With r2SCAN+SOC, we obtain for W2Mo2Si7Ge (space group I4mm) a formation energy of -0.3 eV per atom.

Calculations on NbK3O4 (space group I4/mmm, #139) with optB88-vdW yield a formation energy of -2.1 eV per atom.